DFT results

- amorphous silicon oxycarbide with 9% C and no H (modelled as Si42C10O64), reaction Si-C + H2S → Si-SH + H-C of one molecule with one Si-C bond, at one 1.88 Å bond picked as typical, with the attacked Si bonded to 2 O and 2 C, and the leaving C to 4 Si at angles of 87°, 109° and 139° to the bond, in the product: r2SCAN+rVV10 (remark: the glass is a bond-switching model) Bader charge of the attacked Si 2.89 e, Bader charge of the leaving C -2.23 e, Bader charge of the molecule's S -0.57 e, Bader charge of the transferred H 0.08 e
- organosilicate glass (SiCOH) with one methyl group to each Si (modelled as Si22C22O33H66), reaction Si-CH3 + H2S → Si-SH + CH4 of one molecule with one Si-CH3 bond, at one 1.84 Å bond picked as typical, with the attacked Si bonded to O at 1.62, O at 1.63, O at 1.63 and C at 1.84 Å, and the leaving C to 3 H and 1 Si at angles of 111°, 111° and 111° to the bond, at the transition state: r2SCAN+rVV10 (remark: the glass is a bond-switching model) Bader charge of the attacked Si 3.14 e, Bader charge of the leaving C -0.53 e, Bader charge of the molecule's S -0.46 e, Bader charge of the transferred H 0.11 e
- Hf2Si2O5N2 in non-crystalline form, reaction Si-O + H2 → Si-H + H-O of one molecule with one Si-O bond, at one 1.66 Å bond picked as typical, with the attacked Si bonded to 2 O and 2 N, and the leaving O to 1 Si and 2 Hf at angles of 92° and 97° to the bond, in the product: r2SCAN+rVV10 (remark: a learned potential made the glass; other bonds change too) Bader charge of the attacked Si 3.04 e, Bader charge of the leaving O -1.29 e, Bader charge of the molecule's attacking H -0.71 e, Bader charge of the transferred H 0.60 e
- borophosphosilicate glass with three B and two P to 14 Si (modelled as Si28B6P4O75), reaction Si-O + H2S → Si-SH + H-O of one molecule with one Si-O bond, at one 1.62 Å bond picked for a low transition state, with the attacked Si bonded to 4 O, and the leaving O to 2 Si at an angle of 144° to the bond, before the molecule comes: r2SCAN+rVV10 (remark: the glass is a bond-switching model) Bader charge of the attacked Si 3.27 e, Bader charge of the leaving O -1.63 e
- MgSiO3 in non-crystalline form, reaction Si-O + HCl → Si-Cl + H-O of one molecule with one Si-O bond, at one 1.62 Å bond picked for a low product, with the attacked Si bonded to 4 O, and the leaving O to 1 Si and 2 Mg at angles of 93° and 145° to the bond, before the molecule comes: r2SCAN+rVV10 (remark: a learned potential made the glass) Bader charge of the attacked Si 3.22 e, Bader charge of the leaving O -1.63 e
- Si40O70 model of amorphous SiOₓ with x = 1.75, reaction Si-O + HCl → Si-Cl + H-O of one molecule with one Si-O bond, at one 1.65 Å bond picked for a low transition state, with the attacked Si bonded to 3 O and 1 Si, and the leaving O to 2 Si at an angle of 135° to the bond, in the product: r2SCAN+rVV10 (remark: the glass is a bond-switching model) Bader charge of the attacked Si 2.26 e, Bader charge of the leaving O -1.49 e, Bader charge of the molecule's Cl -0.74 e, Bader charge of the transferred H 0.68 e
- fluorosilicate glass (SiOF) with 7% F (modelled as Si36F8O68), reaction Si-O + H2S → Si-SH + H-O of one molecule with one Si-O bond, at one 1.63 Å bond picked for a low product, with the attacked Si bonded to 4 O, and the leaving O to 2 Si at an angle of 128° to the bond, with the molecule beside it, before it reacts: r2SCAN+rVV10 (remark: the glass is a bond-switching model) Bader charge of the attacked Si 3.27 e, Bader charge of the leaving O -1.63 e, Bader charge of the molecule's S 0.06 e, Bader charge of the transferred H -0.02 e
- amorphous SiO2 (low density), reaction Si-O + HCl → Si-Cl + H-O of one molecule with one Si-O bond, product structure from scission of a representative 1.63 Å bond in a 127° Si–O–Si bridge, target Si originally bound to 4 O, departing O to 2 Si: r2SCAN+rVV10 (remark: the glass is a bond-switching model) Bader charge of the attacked Si 3.19 e, Bader charge of the leaving O -1.49 e, Bader charge of the molecule's Cl -0.74 e, Bader charge of the transferred H 0.66 e
- Si27C18O45H54 model of porous organosilicate glass (SiCOH) with two methyls for every three silicon atoms, reaction Si-O + CH3OH → Si-OCH3 + H-O of one molecule with one Si-O bond, typical bond of 1.62 Å prior to the molecule's approach, Si under attack bonded to 3 O and 1 C, departing O bonded to 2 Si, making 139° with the bond: r2SCAN+rVV10 (remark: the glass is a bond-switching model) Bader charge of the attacked Si 3.16 e, Bader charge of the leaving O -1.64 e
- Si52N56H16 model of Si-rich a-SiN:H with 13% hydrogen content, reaction Si-H + HBr → Si-Br + H2 of one molecule with one Si-H bond, at one 1.48 Å bond picked for a low transition state, with the attacked Si bonded to 1 H and 3 N, and the leaving H to 1 Si, in the product: r2SCAN+rVV10 (remark: the glass is a bond-switching model) Bader charge of the attacked Si 2.99 e, Bader charge of the molecule's Br -0.70 e
- phosphosilicate glass with one P to eight Si (modelled as Si32P4O74), reaction Si-O + H2S → Si-SH + H-O of one molecule with one Si-O bond, at one 1.63 Å bond picked for a low product, with the attacked Si bonded to 4 O, and the leaving O to 2 Si at an angle of 137° to the bond, with the molecule beside it, before it reacts: r2SCAN+rVV10 (remark: the glass is a bond-switching model) Bader charge of the attacked Si 3.26 e, Bader charge of the leaving O -1.63 e, Bader charge of the molecule's S 0.08 e, Bader charge of the transferred H -0.03 e
- Y2Si2O7 in non-crystalline form, reaction Si-O + NH3 → Si-NH2 + H-O of one molecule with one Si-O bond, single Si–O bond (1.61 Å) selected for a low-lying transition state, with the Si under attack coordinated by 4 O and the leaving O coordinated by 1 Si + 2 Y, angles to the bond 88° and 141°, product state: r2SCAN+rVV10 (remark: a learned potential made the glass; other bonds change too; the attacked bond doesn't fully break) Bader charge of the attacked Si 3.20 e, Bader charge of the leaving O -1.45 e, Bader charge of the molecule's N -1.55 e, Bader charge of the transferred H 0.65 e